Computed values

amorphous W50Si20N30 with one W atom replaced by Y, mean over sites by PBEsol on r2SCAN geometries (remark: not checked against measurements; a learned potential made the glass; the glass settled further at some sites) => substitution energy (against bulk Y and bulk W) -0.48 eV
substitutional Ir at the Co site 0.1 Å below the Co/Si-terminated CoSi(100) surface by BEEF-vdW on rescaled rev-vdW-DF2 geometries (remark: the same calculation in rev-vdW-DF2 missed its lab check on pure metals; the clean slab may be magnetic) => substitution energy (Ir taken from solid Ir, Co returned to ferromagnetic solid Co) -0.41 eV
S_Si in CoSi2(110) (Co/Si-terminated, site depth 3.8 Å) by RPBE on rescaled rev-vdW-DF2 geometries (remark: the same calculation in rev-vdW-DF2 missed its lab check on pure metals) => substitution energy (S taken from gaseous H2S minus H2, Si returned to solid Si) 1.36 eV
one Ir atom in W(100) (substitutional site, top surface layer) by BEEF-vdW on rescaled rev-vdW-DF2 geometries (remark: the same calculation in rev-vdW-DF2 missed its lab check on pure metals) => substitution energy (Ir taken from solid Ir, W returned to solid W) -1.12 eV, segregation energy (from the like site 4.6 Å deep, negative if this site is favored) -1.64 eV
Ni substituting for one Si atom in the outermost layer of the Si/Ti-terminated C54-TiSi2(131) surface, axes a < b < c, Ni relaxes off the site by BEEF-vdW on rescaled rev-vdW-DF2 geometries (remark: the same calculation in rev-vdW-DF2 missed its lab check on pure metals) => substitution energy (Ni taken from ferromagnetic solid Ni, Si returned to solid Si) 0.80 eV, segregation energy (from the like site 4.6 Å deep, negative if this site is favored) -0.33 eV
single Ir_N substitutional defect in the first atomic layer of TiN(100), Ir relaxes off the site by rev-vdW-DF2 (remark: this method missed its lab check on pure metals; run without spin, though it may be magnetic) => substitution energy (Ir taken from solid Ir, N returned to gaseous NH3 minus 3/2 H2) 2.68 eV, segregation energy (from the like site 4.3 Å deep, negative if this site is favored) -4.53 eV
amorphous MoN with one Mo atom replaced by K, mean over sites by r2SCAN meta-GGA (remark: not checked against measurements; a learned potential made the glass) => substitution energy (against bulk K and bulk Mo) 2.97 eV
Zn in place of one Al atom 2.9 Å below the Al-terminated NiAl(100) surface by RPBE on rescaled rev-vdW-DF2 geometries (remark: the same calculation in rev-vdW-DF2 missed its lab check on pure metals; the clean slab may be magnetic) => substitution energy (Zn taken from solid Zn, Al returned to solid Al) 0.67 eV
amorphous Ni60Nb40 with one Ni atom replaced by Zr, mean over sites by r2SCAN meta-GGA (remark: not checked against measurements; a learned potential made the glass; only 2 sites gave a value) => substitution energy (against bulk Zr and bulk Ni) 1.05 eV
stepped Rh(211) with one Rh atom at a depth of 0.7 Å replaced by H, H sits at the side of the vacancy, whose formation is included by RPBE on rescaled rev-vdW-DF2 geometries (remark: the same calculation in rev-vdW-DF2 missed its lab check on pure metals) => substitution energy (H taken from gaseous ½ H2, Rh returned to solid Rh) 0.75 eV, segregation energy (from the like site 4.5 Å deep, negative if this site is favored) -0.99 eV
one Hf_Si substitutional defect in the outermost atomic plane of the h-MoSi2(10-11) surface with Si termination by BEEF-vdW on rescaled rev-vdW-DF2 geometries (remark: the same calculation in rev-vdW-DF2 missed its lab check on pure metals) => substitution energy (Hf taken from solid Hf, Si returned to solid Si) -0.03 eV, segregation energy (from the like site 4.5 Å deep, negative if this site is favored) -1.49 eV
La on Zr's site in amorphous Ru50Zr50, mean over sites by PBEsol on r2SCAN geometries (remark: not checked against measurements; a learned potential made the glass; only 1 site gave a value) => substitution energy (against bulk La and bulk Zr) 1.08 eV